Calculated properties

Crystal	Symmetry	Case	Theory	Computed VBM–CBM gap [eV]
YAuBi2(100) surface	P4/nmm	9.2 Å film	HSE06	0.00
ScInZnSe3	P21/m	(010) surface, 7.8 Å film	HSE06	2.00
TaNbCr2Mo8	C2/m	-	LDA	0.00
Cd4Al3GaAs4S4	R3m	-	HSE06	1.91